Calculated properties

r2SCAN ΔSCF on r2SCAN+rVV10 geometries run on α-cristobalite SiO2(101) with 4.9 single silanols per nm², N atom (in C10H23MoN3; bonded to C and Mo; accepting an H bond from O; one of 2 alike) of the adsorbed product of the step O-Mo(NtBu)2(NMe2)* + O → O-Mo(NtBu)2(NMeCH2)* + OH (earlier: Mo(NtBu)2(NMe2)2 binds at O-H and loses NMe2 as HNMe2), coverage 0.61 per nm² (remark: not checked against measurements; the product may have lower forms) finished: core-level N 1s binding-energy shift (relative to N bonded to C and Mo in gaseous Mo(NtBu)2(NMe2)2) = 0.57 eV, initial-state part of the N 1s shift (relative to N bonded to C and Mo in gaseous Mo(NtBu)2(NMe2)2) = 1.08 eV, final-state (screening) part of the N 1s shift (relative to N bonded to C and Mo in gaseous Mo(NtBu)2(NMe2)2) = -0.51 eV
HSE06 ΔSCF on r2SCAN geometries run on beta-Si3N4, C_Si–Mg_Si complex, charge 0, atom: N with 1 C at 1.32 Å, 1 Si at 1.73 Å and 1 Mg at 2.00 Å, 1.3 Å from the defect (remark: such values missed their lab check) finished: N 1s BE shift referenced to the same crystallographic site in the pristine host = -0.17 eV, N 1s core-level binding energy shift relative to the average over N sites in the perfect crystal = -0.07 eV